First-principles data

According to HSE03, Si incorporated on the In sublattice in Ag5ZnIn (P4/mmm) (1/4 substitution) has an electronic density of states near the Fermi level (within about 0.4 eV) of 0.299 states/eV per atom.

According to DSH, Si incorporated on the C sublattice (site 1 of 2) in NaLa2C3O9F (P-6m2) (1/9 substitution) has a calculated largest E_g near the Fermi energy of 8.488 eV and a calculated HOMO-LUMO gap of 8.488 eV.

At the r2SCAN+SOC level, the ScAuIn (11-20) surface (P63/mmc) (9.5 Å thick) shows an E_vac − E_F of 4.2 eV.

At the r2SCAN level, the Rb2TaCl6 (111) surface (Fm-3m) (23.0 Å thick) shows an electronic density of states near the Fermi level (within about 0.2 eV) of 1.123 states/eV per atom.

At the PBEsol level, a neutral Sb-on-Br antisite in La5Sb3Br (P63/mcm) (36-atom cell) shows an electronic density of states near the Fermi level (within about 0.4 eV) of 0.771 states/eV per atom.

According to PBEsol, the (100) surface of Cd3Hg2Te5 (Imm2) (9.2 Å film) has a conduction band minimum below the vacuum level of 4.1 eV.

According to r2SCAN+rVV10, MoPt2S5Te (Cm) has a ρ of 6.795 g cm⁻³, a mean nearest-neighbour (NN) spacing of 2.373 Å, a cell parameter a of 5.992 Å, a b lattice parameter of 10.72 Å, a unit-cell edge length c of 6.161 Å and a lattice angle β of the conventional cell of 107.1 °.

According to PBEsol, the NiAl2 (100) surface (Immm) (6.2 Å thick) has a surface formation energy of 1.7 J m-2.

According to HSE06, the Rb2NaNiF6 (110) surface (Fm-3m) (11.8 Å thick) (remark: doubtful: the result may owe much to the strain of another method's geometry) has an E_vac − E_VBM of 7.7 eV.

At the HSE06 level, a neutral Sc vacancy (14-fold site) in Sc4ZrO (P-1) (36-site supercell) shows an electronic density of states near the Fermi level (within about 0.4 eV) of 0.753 states/eV per atom.

At the r2SCAN-L level, CaYAgAl (F-43m) shows an electronic density of states near the Fermi level (within about 0.4 eV) of 0.554 states/eV per atom.

According to r2SCAN, Fe5Pt2Ni5 (C2/m) has a net magnetic moment μ of 1.6 μB/atom.

At the optB88-vdW level, Sn incorporated on the As sublattice (site 1 of 4) in Hf3Ni4As4 (P1) (1/12 substitution) shows an electronic density of states near the Fermi level (within about 0.4 eV) of 0.386 states/eV per atom.

According to PBEsol, a neutral Mg-on-Cu antisite in Mg3RhCu2 (P-3m1) (36-atom cell, from the pure elements) has an E_form of 0.3 eV.

According to HSE06, the Ta3NbV (010) surface (C2/m) (6.8 Å thick) has an electronic density of states near the Fermi level (within about 0.2 eV) of 0.980 states/eV per atom.

At the PBEsol level, the Hf10Ga6N (11-20) surface (P-31m) (7.9 Å thick) shows a surface formation energy of 2.2 J m-2.

According to PBEsol, Zr incorporated on the Ga sublattice in full-Heusler FeCo2Ga (1/8 substitution) has a substitution energy of 0.9 eV.

According to PBEsol, Ga incorporated on the Al sublattice (site 1 of 3) in Y2Au3Al4Sn (C222) (1/12 substitution) (remark: doubtful: it relaxed to a cell whose proportions differ from the given one's by over 8%) has a substitution energy of 0.3 eV.

At the PBEsol+D3(BJ) level, the MgCd3SSe3 (010) surface (Cm) (8.5 Å thick) shows an E_vac − E_VBM of 6.0 eV.

At the HSE06 level, a neutral N vacancy (site 6 of 6) in YSc4InN6 (P3m1) (supercell size: 36 atoms, reference: pure elements) (remark: doubtful: it includes the strain energy of another functional's geometry) shows an E_form of 2.3 eV.

According to PBEsol, Au2AsPO8 (C2) has a formation energy of -1.1 eV atom⁻¹.

According to LDA, a neutral Sb vacancy (8-fold site) in Ba7Sb4O (C2/m) (supercell size: 36 atoms, reference: pure elements) (remark: doubtful: it includes the strain energy of another functional's geometry) has an E_form of 4.8 eV.

At the r2SCAN level, Cd substituting for Ga in CaMg5Ga2 (Immm) (1 in 6) shows a mean dopant–neighbour distance over the 9 closest atoms of 2.981 Å and a per-atom volume change ΔV/V_0 of -0.387 %.

At the PBEsol level, the Ti4Ta2C5 (110) surface (C2/m) (4.4 Å thick) shows an E_vac − E_F of 3.2 eV.